Simulation summary

When the gas-phase protolysis NbF5 + CH3C(O)OH → Nb(CH3C(O)O)F4 + HF is calculated with ωB97X-D3(BJ), the ΔrS(298 K, 1 bar) is -25.0 J/(mol K) and the ΣZPE(products) − ΣZPE(reactants) is -7.9 kJ mol⁻¹.